First-principles data

isolated slab with 6 metal-atom layers built from bulk P21/c Hf₀.₅Zr₀.₅O₂ in the (010) orientation, ordered in alternate Hf and Zr planes, surface peroxide formed by adding 1 O per face to a 27 Å² cell
functional: r2SCAN+rVV10
remark: not checked against measurements
mean bond length in cation layer 1 (counted from the surface, mean of both faces): 2.138 Å
mean bond length in cation layer 2 (counted from the surface, mean of both faces): 2.141 Å
mean bond length in cation layer 3 (counted from the surface, mean of both faces): 2.127 Å

free-standing (011) slab of polar orthorhombic (Pca21) HfO₂ with 8 cation layers, polar axis along c, under -1.5% biaxial strain, clean surfaces labeled by the as-cut polarization
functional: r2SCAN+rVV10
remark: not checked against measurements; the film left that phase as it relaxed, and what it became depends on the search
mean bond length in cation layer 1 (counted from the polarization's positive face): 2.097 Å
mean bond length in cation layer 2 (counted from the polarization's positive face): 2.123 Å
mean bond length in cation layer 3 (counted from the polarization's positive face): 2.108 Å
mean bond length in cation layer 4 (counted from the polarization's positive face): 2.114 Å
mean bond length in cation layer 5 (counted from the polarization's positive face): 2.114 Å
mean bond length in cation layer 6 (counted from the polarization's positive face): 2.108 Å

a free-standing (112) film of 8 cation layers cut from tetragonal (P42/nmc) ZrO2, indexed on a 3.6 × 3.6 × 5.2 Å cell, with 5 H2O taken up on each face per 37 Å² cell
functional: r2SCAN+rVV10
remark: not checked against measurements; it may have no barrier to the lower form; only metastable
mean bond length in cation layer 1 (counted from the surface, mean of both faces): 2.148 Å
mean bond length in cation layer 2 (counted from the surface, mean of both faces): 2.133 Å
mean bond length in cation layer 3 (counted from the surface, mean of both faces): 2.138 Å
mean bond length in cation layer 4 (counted from the surface, mean of both faces): 2.150 Å